{"formula": "ordered HfTaSe0.75S0.25", "sg": "I4mm", "xc": "rVV10", "formation energy [eV/atom]": -0.76}
{"formula": "CaAgPO4", "sg": "I-4", "xc": "HSE06", "formation energy [eV/atom]": -2.30}
{"formula": "Bi3AsO4F4", "sg": "P1", "xc": "SevenNet-0+D3(BJ) (machine-learned potential)", "formation energy [eV/atom]": -1.76}
{"formula": "ordered BeSn0.5Ge0.5As2", "sg": "I-4", "case": "+2% biaxial strain in the (001) plane, other dimensions held", "xc": "HSE06", "mean distance to the nearest neighbour [Å]": 2.357, "shortest distance from Sn to its first shell of neighbours [Å]": 2.615, "longest distance from Sn to its first shell of neighbours [Å]": 2.615}
{"formula": "AgAu2TeSe3I", "sg": "Cm", "case": "+3% uniaxial strain along [001]", "xc": "PET-OMAD-S (machine-learned potential)", "remark": "without LO-TO splitting", "highest zone-center phonon [cm-1]": 215}
{"formula": "GST-124 (GeSb2Te4)", "sg": "R3m", "case": "+2% biaxial strain in the (0001) plane, other dimensions held", "xc": "r2SCAN+rVV10", "mean distance to the nearest neighbour [Å]": 2.987, "shortest distance from Sb to its first shell of neighbours [Å]": 3.005, "longest distance from Sb to its first shell of neighbours [Å]": 3.195}
{"formula": "KBrCl2", "sg": "R-3m", "xc": "vdW-DF2", "hole mass (harmonic mean over directions) [m_e]": 1.896, "shear modulus (Hill average) [GPa]": 3.32, "Young's modulus (Hill average) [GPa]": 9.32, "elastic constant C11 [GPa]": 19.51, "elastic constant C12 [GPa]": 16.69}
{"formula": "NiAu2CuSn2", "sg": "Immm", "xc": "HSE06", "volume [Å³/atom]": 17.7}
{"formula": "orthorhombic tungstia", "sg": "Pbcn", "case": "at 12 GPa", "experimental value": "WO3 (P21/c) at ambient pressure: smallest direct gap = 3.5 eV (direct optical gap, photoelectrochemical)", "xc": "M08-SO", "computed smallest direct gap [eV]": 6.067}
{"formula": "CaRu2S2O4", "sg": "C2", "xc": "HSE06", "remark": "doubtful", "magnetic moment [μB/atom]": 0.00}
{"formula": "GaSnO2", "sg": "R-3m", "xc": "HSE06", "density of states within about 0.2 eV of the Fermi level [states/eV per atom]": 0.100}
{"formula": "ordered MgSn0.5Si0.5N2", "sg": "I-42m", "case": "at 5 GPa", "xc": "PBEsol", "lowest optical phonon at the zone centre (negative if imaginary) [cm⁻¹]": 199.9, "mean lattice thermal conductivity at 300 K [W/(m K)]": 50.29, "lattice thermal conductivity across the c axis at 300 K [W/(m K)]": 54.05, "lattice thermal conductivity along the c axis at 300 K [W/(m K)]": 42.77, "mean lattice thermal conductivity at 300 K with a single isotope of each element [W/(m K)]": 56.03}
{"formula": "2H-carborundum", "case": "+4.5% shear strain between [1-100] and [0001]", "xc": "EDIP (force field)", "energy relative to the unstrained cell [meV/atom]": 9.210, "shear stress [GPa]": 6.231}
{"formula": "Zn6Se5O", "sg": "P31m", "xc": "HSE06", "remark": "doubtful: it includes the strain energy of another functional's geometry", "formation energy [eV/atom]": -0.92}
{"formula": "GaAl3P3Sb", "sg": "P3m1", "xc": "r2SCAN", "remark": "without LO-TO splitting", "highest zone-center phonon [cm-1]": 453}
{"formula": "Cu3Si4", "sg": "I4/mmm", "xc": "r2SCAN", "lowest optical phonon at the zone centre (negative if imaginary) [cm⁻¹]": 32.40}